Task: estimate the r²SCAN result for W2Ti in Cmmm (keeping the W2Mo lattice).
Answer: electron-phonon coupling parameter 0.656 and average distance an electron travels between collisions at 300 K 4.486 nm

Q: What does r²SCAN give for TaMoRuPt in Pmmm?
A: The electron-phonon coupling parameter is 0.550 and the average distance an electron travels between collisions at 300 K is 6.615 nm.

Q: What does r²SCAN give for Ti2TaSn in Cmcm?
A: The electron-phonon coupling parameter is 0.494 and the average distance an electron travels between collisions at 300 K is 2.723 nm.

Q: What does r²SCAN give for Ag7Pt in Fm-3m (keeping the Rh7Pt lattice)?
A: The electron-phonon coupling parameter is 0.061 and the average distance an electron travels between collisions at 300 K is 94.00 nm.

Q: What does GGA-PBEsol give for TaW2 in Cmmm?
A: The electron-phonon coupling parameter is 0.184 and the average distance an electron travels between collisions at 300 K is 24.03 nm.

Task: estimate the r²SCAN result for W3Nb in Cmcm.
Answer: electron-phonon coupling parameter 0.187 and average distance an electron travels between collisions at 300 K 24.01 nm

Task: estimate the GGA-PBEsol result for Ti5Ge in Cmmm.
Answer: electron-phonon coupling parameter 0.528 and average distance an electron travels between collisions at 300 K 2.010 nm

Q: What does r²SCAN give for Y2Ir2Li in Immm?
A: The electron-phonon coupling parameter is 0.252 and the average distance an electron travels between collisions at 300 K is 11.07 nm.

Task: estimate the GGA-PBEsol result for VW in Cmmm.
Answer: electron-phonon coupling parameter 0.382 and average distance an electron travels between collisions at 300 K 9.239 nm

Task: estimate the GGA-PBEsol result for NbW in Pm-3m.
Answer: electron-phonon coupling parameter 0.255 and average distance an electron travels between collisions at 300 K 17.75 nm

Task: estimate the r²SCAN result for La2ScGe2 in Immm.
Answer: electron-phonon coupling parameter 0.302 and average distance an electron travels between collisions at 300 K 4.458 nm

Task: estimate the r²SCAN result for ScHfCo4 in F-43m.
Answer: electron-phonon coupling parameter 0.312 and average distance an electron travels between collisions at 300 K 3.422 nm

Q: What does r²SCAN give for TaNiSi in F-43m (pressure: 5 GPa) (remark: doubtful)?
A: The electron-phonon coupling parameter is 1.256 and the average distance an electron travels between collisions at 300 K is 1.494 nm.

Task: estimate the r²SCAN result for HfCuSn in F-43m (keeping the HfIrSn lattice).
Answer: electron-phonon coupling parameter 0.498 and average distance an electron travels between collisions at 300 K 4.170 nm

Q: What does r²SCAN give for CrB-type YSi?
A: The electron-phonon coupling parameter is 0.265 and the average distance an electron travels between collisions at 300 K is 8.300 nm.

Task: estimate the r²SCAN result for W3V in Cmcm (keeping the Nb3V lattice).
Answer: electron-phonon coupling parameter 0.201 and average distance an electron travels between collisions at 300 K 17.86 nm